{"formula": "Pmc2₁ AlGaN₂(100) [wurtzite (11-20)]/C2/c GdNbO₄(010) interface", "xc": "r²SCAN+rVV10", "work of interfacial separation [J m⁻²]": 2.62, "shortest film–substrate distance [angstrom]": 1.79, "interface dipole barrier [eV]": -0.331}
{"formula": "Fm3̄m TiC(100)/Cmce LaOS(201) interface", "xc": "r²SCAN+rVV10", "shortest film–substrate distance [angstrom]": 1.79, "interface dipole barrier [eV]": 0.0871}
{"formula": "I4/mcm Mo₅Si₃(101)/P4/ncc Sr₃SiO₅(110) interface", "xc": "r²SCAN+rVV10", "shortest film–substrate distance [angstrom]": 1.96, "interface dipole barrier [eV]": 2.69}
{"formula": "Ia3̄ Dy₂O₃(110)/F4̄3m SiC(110) interface", "xc": "r²SCAN+rVV10", "work of interfacial separation [J m⁻²]": 2.02, "shortest film–substrate distance [angstrom]": 1.69, "interface dipole barrier [eV]": -2.76}
{"formula": "Fm3̄m Rh(110)/Pna2₁ ZnSiN₂(010) interface", "xc": "r²SCAN+rVV10", "remark": "this method failed a lab check: work of separation", "work of interfacial separation [J m⁻²]": 2.57}
{"formula": "P63/mmc Ti(10-10) on Fm-3m LiI(100)", "xc": "r²SCAN+rVV10 with HSE06 band edges", "remark": "this method failed a lab check: a barrier's change between two metals on one substrate", "barrier height ΦBn [eV]": 1.44, "barrier height ΦBp [eV]": 3.52}
{"formula": "P3₁21 BaZnO₂(011̄2)/P4mm BaTiO₃(110) interface", "xc": "r²SCAN+rVV10", "work of interfacial separation [J m⁻²]": 2.24, "shortest film–substrate distance [angstrom]": 1.92, "interface dipole barrier [eV]": -0.691}
{"formula": "Imm2 Cu2GeTe3(010) on P42/mnm GeO2(110), fit 2", "xc": "r²SCAN+rVV10", "remark": "this method failed a lab check: work of separation", "work of interfacial separation [J m⁻²]": 0.327}
{"formula": "1L-antimonene/1L-WSi₂N₄", "xc": "HSE06 with r²SCAN's spin-orbit shift", "calculated band gap Eg of WSi₂N₄ [eV]": 2.73, "calculated band gap Eg of antimonene [eV]": 1.47}
{"formula": "film of P6/mmm ZrB₂(112̄0) on P4₂/nmc ZrO₂(001)", "xc": "r²SCAN+rVV10 with HSE06 band edges", "remark": "this method failed a lab check: a barrier's change between two metals on one substrate", "barrier height ΦBn [eV]": 1.68, "barrier height ΦBp [eV]": 4.02}
{"formula": "ZrMgO₃", "sg": "R3c, No. 161", "xc": "r2SCAN meta-GGA", "net spin moment [μB per atom]": 0.00}
{"formula": "Fm3̄m MgSe(100)/Pm3̄m PbTiO₃(100) interface, fit 2", "xc": "r²SCAN+rVV10", "work of interfacial separation [J m⁻²]": 0.697, "shortest film–substrate distance [angstrom]": 2.10, "interface dipole barrier [eV]": 0.648}